Formula & Case & Method & Remark & Energy of the initial state relative to the neutral passivated site alone and HF in the gas [eV] \\
\hline
Ge3≡Ge• dangling bond near the HfO$_2$/Ge(001) interface & 0.7 Å into the Ge from interface 2, the lower (001) face of Ge against HfO2, total charge 0, reaction: Ge-H + HF → Ge-F + H2 & RPBE & one path at one site in one model; an end point may not be fully relaxed; the path dips below its start; not checked against measurements & -0.26 \\